First-principles data

| formula | symmetry | case | method | remark | effective activation energy for diffusion via Ti vacancies along the b axis at 300 °C (formation + migration) [eV] | Q_eff for b-axis diffusion via divacancies at 300 °C, E_f + Em [eV] | Ea^eff (Ti_i, b axis, 300 °C), formation + migration [eV] |
|---|---|---|---|---|---|---|---|
| TiSi2 | Cmcm | 0.2 at.% excess Ti | RPBE + dilute-defect thermodynamics | the same calculation in r2SCAN missed its lab check on diffusion in compounds; a lower path may exist | 8.46 | 5.38 | 6.31 |